{"formula": "3C-SiC", "sg": "F4̄3m", "case": "C-site Hf, 1E20 defects/cm3 of charge +2, Hf shifted off its lattice site (interstitial-like, adjacent vacancy), phonon scattering by carriers not included", "xc": "PBEsol (partly with r²SCAN force constants) + T-matrix and Boltzmann transport", "remark": "the same calculation in r2SCAN missed its lab check on dopants that give free carriers; the defect's scattering is probably a little low; may not be converged in the phonon mesh; from a small supercell, whose images affect the defect strongly", "LTC at 300 K with the defect modelled solely by changes in interatomic force constants [W/(m·K)]": 173}